Simulation summary

1. H_i in a-In-Zn-O (In:Zn = 5:1), S7 (174-atom structural model): HISS + transition-state theory with r2SCAN prefactors (remark: a learned potential made the glass; the activation energy is too high, to judge by measurements) E$_{a}$(D) of the defect (q = +1, 100–400 °C) 1.34 eV, log10 of the pre-exponential factor of the diffusion coefficient in cm²/s, q = +1, from 100 to 400 °C -1.0
2. interstitial H in a-InGaZnO$_{4}$ cooled at a rate of 3 K ps⁻¹, S5 (168-atom structural model): DD-PBE0 + transition-state theory with r2SCAN prefactors (remark: a learned potential made the glass; the activation energy is too high, to judge by measurements) E$_{a}$(D) of the defect (q = +1, 100–400 °C) 1.02 eV, log10 of the pre-exponential factor of the diffusion coefficient in cm²/s, q = +1, from 100 to 400 °C -1.7
3. an O vacancy in amorphous In-Ga-Zn oxide (In:Ga:Zn = 3:1:1), 168-atom sample no. 4: HISS + transition-state theory with r2SCAN prefactors (remark: a learned potential made the glass; not checked against measurements; the highest saddle's energy is only estimated) E$_{a}$(D) of the defect (q = +2, 100–400 °C) 1.18 eV, log10 of the pre-exponential factor of the diffusion coefficient in cm²/s, q = +2, from 100 to 400 °C -1.4
4. vacant O site in amorphous In–Ga–Zn oxide (In:Ga:Zn = 2:1:3), S1 (162-atom structural model): r2SCAN + transition-state theory (remark: a learned potential made the glass; not checked against measurements; corrected for the glass's own relaxation) E$_{a}$(D) of the defect (q = +2, 100–400 °C) 1.79 eV, log10 of the pre-exponential factor of the diffusion coefficient in cm²/s, q = +2, from 100 to 400 °C -1.7
5. H interstitial defect in amorphous Ga$_{2}$O$_{3}$, mean across samples: DD-PBE0 + transition-state theory with r2SCAN prefactors (remark: a learned potential made the glass; the activation energy is too high, to judge by measurements) E$_{a}$(D) of the defect (q = +1, 100–400 °C) 1.35 eV
6. a-In$_{2}$O$_{3}$ containing one V_O, S1 (180-atom structural model): DD-PBE0 + transition-state theory with r2SCAN prefactors (remark: a learned potential made the glass; not checked against measurements; corrected for the glass's own relaxation; a lower path may be missing) E$_{a}$(D) of the defect (q = +2, 100–400 °C) 0.85 eV, log10 of the pre-exponential factor of the diffusion coefficient in cm²/s, q = +2, from 100 to 400 °C -1.7
7. interstitial H in amorphous In-Zn oxide (In:Zn = 1:2), 156-atom sample no. 5: DD-PBE0 + transition-state theory with r2SCAN prefactors (remark: a learned potential made the glass; the activation energy is too high, to judge by measurements) E$_{a}$(D) of the defect (q = +1, 100–400 °C) 1.32 eV, log10 of the pre-exponential factor of the diffusion coefficient in cm²/s, q = +1, from 100 to 400 °C -0.5
8. a-In-Ga-Zn-O (In:Ga:Zn = 4:1:1) containing an H_i defect, S6 (174-atom structural model): HISS + transition-state theory with r2SCAN prefactors (remark: a learned potential made the glass; the activation energy is too high, to judge by measurements; the highest saddle's energy is only estimated) E$_{a}$(D) of the defect (q = +1, 100–400 °C) 1.97 eV, log10 of the pre-exponential factor of the diffusion coefficient in cm²/s, q = +1, from 100 to 400 °C 0.1
9. vacant O site in amorphous In–Ga–Zn oxide (In:Ga:Zn = 2:3:1), S5 (174-atom structural model): DD-PBE0 + transition-state theory with r2SCAN prefactors (remark: a learned potential made the glass; not checked against measurements) E$_{a}$(D) of the defect (q = +2, 100–400 °C) 1.44 eV, log10 of the pre-exponential factor of the diffusion coefficient in cm²/s, q = +2, from 100 to 400 °C -2.0
10. H_i in a-Ga-Zn-O (Ga:Zn = 1:5), S5 (150-atom structural model): HSE06 (relaxed in HSE06) + transition-state theory with r2SCAN prefactors (remark: a learned potential made the glass; the activation energy is too high, to judge by measurements) E$_{a}$(D) of the defect (q = +1, 100–400 °C) 1.34 eV, log10 of the pre-exponential factor of the diffusion coefficient in cm²/s, q = +1, from 100 to 400 °C 0.0
11. a-In-Ga-Zn-O (In:Ga:Zn = 2:2:1) containing an H_i defect, S2 (168-atom structural model): DD-PBE0 + transition-state theory with r2SCAN prefactors (remark: a learned potential made the glass; the activation energy is too high, to judge by measurements) E$_{a}$(D) of the defect (q = +1, 100–400 °C) 1.48 eV, log10 of the pre-exponential factor of the diffusion coefficient in cm²/s, q = +1, from 100 to 400 °C -0.9
12. an O vacancy in amorphous In-Ga-Zn oxide (In:Ga:Zn = 1:4:1), 174-atom sample no. 6: r2SCAN + transition-state theory (remark: a learned potential made the glass; not checked against measurements) E$_{a}$(D) of the defect (q = +2, 100–400 °C) 1.52 eV, log10 of the pre-exponential factor of the diffusion coefficient in cm²/s, q = +2, from 100 to 400 °C -2.0
13. vacant O site in amorphous In–Ga–Zn oxide (In:Ga:Zn = 4:2:3), S6 (168-atom structural model): HSE06 (relaxed in HSE06) + transition-state theory with r2SCAN prefactors (remark: a learned potential made the glass; not checked against measurements; corrected for the glass's own relaxation) E$_{a}$(D) of the defect (q = +2, 100–400 °C) 1.22 eV, log10 of the pre-exponential factor of the diffusion coefficient in cm²/s, q = +2, from 100 to 400 °C -0.9
14. interstitial H in amorphous In-Ga-Zn oxide (In:Ga:Zn = 1:3:6), 154-atom sample no. 5: HISS + transition-state theory with r2SCAN prefactors (remark: a learned potential made the glass; the activation energy is too high, to judge by measurements; the highest saddle's energy is only estimated) E$_{a}$(D) of the defect (q = +1, 100–400 °C) 1.48 eV, log10 of the pre-exponential factor of the diffusion coefficient in cm²/s, q = +1, from 100 to 400 °C -1.8
15. oxygen vacancy in amorphous In–Ga–O (In:Ga = 3:1), S6 (180-atom structural model): HSE06 (relaxed in HSE06) + transition-state theory with r2SCAN prefactors (remark: a learned potential made the glass; not checked against measurements; corrected for the glass's own relaxation) E$_{a}$(D) of the defect (q = +2, 100–400 °C) 1.28 eV, log10 of the pre-exponential factor of the diffusion coefficient in cm²/s, q = +2, from 100 to 400 °C -0.5
16. vacant O site in amorphous In–Ga–Zn oxide (In:Ga:Zn = 10:1:1), S3 (177-atom structural model): HSE06 (relaxed in HSE06) + transition-state theory with r2SCAN prefactors (remark: a learned potential made the glass; not checked against measurements; corrected for the glass's own relaxation) E$_{a}$(D) of the defect (q = +2, 100–400 °C) 1.37 eV, log10 of the pre-exponential factor of the diffusion coefficient in cm²/s, q = +2, from 100 to 400 °C -1.0
17. H_i in a-In-Ga-O (In:Ga = 1:2), S8 (180-atom structural model): r2SCAN + transition-state theory (remark: a learned potential made the glass; the activation energy is too high, to judge by measurements) E$_{a}$(D) of the defect (q = +1, 100–400 °C) 1.60 eV, log10 of the pre-exponential factor of the diffusion coefficient in cm²/s, q = +1, from 100 to 400 °C -1.0
18. vacant O site in amorphous In–Ga–Zn oxide (In:Ga:Zn = 2:1:2), mean across samples: HISS + transition-state theory with r2SCAN prefactors (remark: a learned potential made the glass; not checked against measurements) E$_{a}$(D) of the defect (q = +2, 100–400 °C) 1.60 eV
19. interstitial H in amorphous In-Ga-Zn oxide (In:Ga:Zn = 1:3:2), mean over samples: HSE06 + transition-state theory with r2SCAN prefactors (remark: a learned potential made the glass; the activation energy is too high, to judge by measurements) E$_{a}$(D) of the defect (q = +1, 100–400 °C) 1.32 eV
20. H_i in a-Ga-Zn-O (Ga:Zn = 2:1), mean across samples: DD-PBE0 + transition-state theory with r2SCAN prefactors (remark: a learned potential made the glass; the activation energy is too high, to judge by measurements) E$_{a}$(D) of the defect (q = +1, 100–400 °C) 1.25 eV
21. a-In-Ga-Zn-O (In:Ga:Zn = 3:1:2) containing an H_i defect, S2 (168-atom structural model): DD-PBE0 + transition-state theory with r2SCAN prefactors (remark: a learned potential made the glass; the activation energy is too high, to judge by measurements; the highest saddle's energy is only estimated) E$_{a}$(D) of the defect (q = +1, 100–400 °C) 1.55 eV, log10 of the pre-exponential factor of the diffusion coefficient in cm²/s, q = +1, from 100 to 400 °C -1.1
22. a-In-Ga-Zn-O (In:Ga:Zn = 2:1:1) containing an H_i defect, mean across samples: HSE06 + transition-state theory with r2SCAN prefactors (remark: a learned potential made the glass; the activation energy is too high, to judge by measurements) E$_{a}$(D) of the defect (q = +1, 100–400 °C) 1.28 eV
23. a-In-Ga-Zn-O (In:Ga:Zn = 1:1:2) containing an H_i defect, S6 (162-atom structural model): HSE06 + transition-state theory with r2SCAN prefactors (remark: a learned potential made the glass; the activation energy is too high, to judge by measurements) E$_{a}$(D) of the defect (q = +1, 100–400 °C) 1.25 eV, log10 of the pre-exponential factor of the diffusion coefficient in cm²/s, q = +1, from 100 to 400 °C -1.3
24. H_i in a-In-Zn-O (In:Zn = 1:3), S5 (153-atom structural model): r2SCAN + transition-state theory (remark: a learned potential made the glass; the activation energy is too high, to judge by measurements) E$_{a}$(D) of the defect (q = +1, 100–400 °C) 1.29 eV, log10 of the pre-exponential factor of the diffusion coefficient in cm²/s, q = +1, from 100 to 400 °C -2.0